Computed values

Q: What does HSE06 give for tetragonal Fr2AgCl5 (No. 123) (remark: doubtful: it relaxed to a cell whose proportions differ from the given one's by over 8%)?
A: The volume per atom is 37.4 A^3/atom.

Task: estimate the N12 result for cubic Ag7Sn (No. 225) (remark: without LO-TO splitting).
Answer: highest phonon wavenumber at q = 0 (without LO–TO splitting) 166 cm^-1

Q: What does HSE06 give for monoclinic NaAlSe2 (No. 5)?
A: The computed band gap Eg is 3.67 eV.

Task: estimate the HSE06 result for tetragonal In3Al2As5 (No. 119).
Answer: density ρ 4.914 g/cc, mean nearest-neighbour (NN) spacing 2.555 Å, cell parameter a 4.195 Å, c-axis lattice parameter 29.69 Å and mean As-site bond distance (CN = 4) 2.571 Å

Q: What does HSE06 give for tetragonal HfW3 (No. 123)?
A: The min. optical phonon freq. at Γ (imag. as negative) is 133.4 cm^-1.

Task: estimate the MS-B86bl result for orthorhombic Al2NP (No. 31) (under 3 GPa pressure).
Answer: volume per atom 14.5 A^3/atom

Task: estimate the PBEsol result for rhombohedral RbCl3 (No. 166).
Answer: ΔHf -1.07 eV/atom

Q: What does r2SCAN give for trigonal Pt3S4Se2 (No. 156)?
A: The mh* (harmonic average over directions) is 1.027 m_e.

Q: What does PBEsol give for orthorhombic Mg2Ir3Zn3 (No. 38)?
A: The Debye temperature (elastic) is 319.5 K.

Q: What does vdW-DF-cx give for trigonal CdPb2Se3 (No. 164)?
A: The computed band gap Eg is 0.44 eV.

Task: estimate the r2SCAN result for half-Heusler TiCoAs (No. 216) (under 12 GPa pressure).
Answer: volume per atom 13.6 A^3/atom

Q: What does r2SCAN give for trigonal WMoSi4C6 (No. 156)?
A: The ΔHf is 0.05 eV/atom.